MgCd3Hg2S6 (space group P3m1) | N12 | wavenumber of the lowest-lying optical phonon at the Brillouin zone centre (negative if imaginary) 26.41 cm⁻¹
HfTa2Mo3C6 (space group P4/mmm) | optPBE-vdW | theoretical energy gap 0.0 eV